Calculated properties

formula  case  functional  remark  estimated kinetic energy of outward center-of-mass motion of escaped HfF$_2$O for a recoil of 17.55 eV [eV]  estimated kinetic energy of outward center-of-mass motion of escaped HfF$_2$O for a recoil of 29.25 eV [eV]
fluorinated monoclinic HfO2(001), with 7.6 bridging F per nm²  recoil ejection of HfF from the surface, kick along the outward normal to the group HfF as a whole with ligands that it shared with its neighbours, which has 4 Hf-O, 1 Hf-F and 1 F-Hf bonds to the surface and whose Hf lies 1.13 Å below the highest atom, 1.06 nm² cell at 0 K  r2SCAN molecular dynamics  not checked against measurements  3.53  14.42